formula & case & functional & remark & result \\
\hline
Ir(111) with one fcc-bound O atom per four top-layer Ir atoms (2×2 periodicity) & C atom (bonded to O and Co; one of 2 alike) of intact adsorbed Co(CO)3(NO), 0.98 nm⁻² coverage & r2SCAN ΔSCF on r2SCAN+rVV10 geometries & not checked against measurements; partly dissociated, with a bond stretched by over 18%; at best metastable, as a reacted form is lower & C 1s BE shift (adsorbate-free surface WF added, ref. C bound to O and Co in Co(CO)$_3$(NO) gas) -2.10 eV; initial-state part of the C 1s shift (relative to C bonded to O and Co in gaseous Co(CO)3(NO), after adding the adsorbate-free surface's work function) 0.63 eV; final-state (screening) part of the C 1s shift (relative to C bonded to O and Co in gaseous Co(CO)3(NO), after adding the adsorbate-free surface's work function) -2.73 eV \\
bare W(110) surface & C atom (in C5H13O2Si; bonded to 3 H and O; one of 2 alike) of reacted Si(nPr)(OMe)3 (split into C5H13O2Si (on W) and CH3O (on W)), 0.67 nm⁻² coverage & RPBE ΔSCF on r2SCAN+rVV10 geometries & not checked against measurements; other products may be lower & core-level C 1s binding-energy shift (relative to C bonded to 3 H and O in gaseous Si(nPr)(OMe)3, a mean over 3 such atoms, after adding the adsorbate-free surface's work function) -1.05 eV \\
4H-SiC & C-on-Si antisite neighboring a F-on-C substitution (CSi–FC), 4H polytype, charge -1, on the C site with 4 Si at 1.88 to 1.90 Å and the Si site with 4 C at 1.89 to 1.90 Å, atom: C with 3 C at 1.61 to 1.62 Å, part of the defect & HSE06 ΔSCF on r2SCAN geometries & such values missed their lab check & C 1s binding energy minus its site-averaged value in the defect-free lattice 0.71 eV \\
a-Si$_3$N$_4$ with 4.3 NH$_2$/nm² and 4.3 NH/nm² & C atom (in a molecule with no bond to the surface; bonded to 2 H and 2 C; 2.4 Å above the adsorbate-free surface's top heavy atom) of intact adsorbed Ru(EtCp)2, 0.86 nm⁻² coverage & PBEsol ΔSCF on r2SCAN+rVV10 geometries & not checked against measurements; one small patch, and a learned potential made the glass; the surface is metastable, as it has a lower form & core-level C 1s binding-energy shift (relative to C bonded to 2 H and 2 C in gaseous Ru(EtCp)2) -0.94 eV \\
hydroxylated monoclinic ZrO2(-111), with 4.5 bridging OH per nm² & C atom (bonded to 3 H and N; C-N 1.45 Å) of intact adsorbed Zr(NMe2)4, coverage 0.75 per nm² & HSE06 ΔSCF on r2SCAN+rVV10 geometries & not checked against measurements; a bond of the surface opens & ΔE$_B$ C 1s relative to Zr(NMe2)4 in the gas phase, C with 3 H and N neighbours, averaged over 8 atoms -0.36 eV \\
GaN(10-10) with coadsorbed OH and H, one on each first-layer Ga and N atom, respectively & C atom (in C3H9Si; bonded to 3 H and Si; one of 3 alike) of reacted SiMe3Cl (split into C3H10OSi (with OH from the slab, with no bond to the surface) and Cl (on Ga)), 1.01 nm⁻² coverage & HSE06 ΔSCF on r2SCAN+rVV10 geometries & not checked against measurements; other products may be lower & ΔE$_B$(C 1s) relative to C bound to one Si and 3 H in gaseous (CH3)3SiCl -1.33 eV \\
(-111)-oriented monoclinic HfO$_2$ after surface hydroxylation (2.3 × 10¹⁴ terminal and 2.3 × 10¹⁴ bridging OH groups/cm²) & C atom (in C6H18N3Zr; bonded to 3 H and N; one of 6 alike) of the adsorbed product of the step O-H* + Zr(NMe2)4 → O-Zr(NMe2)3* + HNMe2, 0.76 nm⁻² coverage & r2SCAN ΔSCF on r2SCAN+rVV10 geometries & not checked against measurements; the product may have lower forms & ΔE$_B$ C 1s relative to Zr(NMe2)4 in the gas phase, C with 3 H and N neighbours, averaged over 8 atoms -0.19 eV; initial-state part of the C 1s shift (relative to C bonded to 3 H and N in gaseous Zr(NMe2)4, a mean over 8 such atoms) 0.62 eV; final-state (screening) component of the C 1s core-level shift relative to C bonded to 3 H and one N neighbour in gaseous tetrakis(dimethylamido)zirconium, averaged over 8 such atoms -0.81 eV \\
dried amorphous SiO$_2$ surface with strained, exposed Si and a free OH density of 1.4 nm⁻² & C atom (bonded to 3 H and C; 2.2 Å above the adsorbate-free surface's top heavy atom) of intact adsorbed iPrOH, 0.69 nm⁻² coverage & r2SCAN ΔSCF on r2SCAN+rVV10 geometries & not checked against measurements; one small patch, and a learned potential made the glass; the surface is metastable, as it has a lower form; at best metastable, as a reacted form is lower & C 1s BE shift relative to C bonded to 3 H and C in isolated gas-phase IPA, 2-atom average 1.33 eV; initial-state part of the C 1s shift (relative to C bonded to 3 H and C in gaseous iPrOH, a mean over 2 such atoms) 1.93 eV; final-state (screening) part of the C 1s shift (relative to C bonded to 3 H and C in gaseous iPrOH, a mean over 2 such atoms) -0.60 eV \\